Simulation summary

TcVKO5 [P21/m] was studied in r2SCAN+U, where its maximum atomic magnetic moment μ_max equals 0.48 Bohr magnetons and its J_s equals 0.10 T.
Within r2SCAN+U, CrSbO4 [P-421m] is found to have a maximum atomic magnetic moment μ_max of 2.42 Bohr magnetons, a J_s of 0.00 T and an energy advantage of parallel spin alignment over the best alternative arrangement of -10 meV per magnetic atom.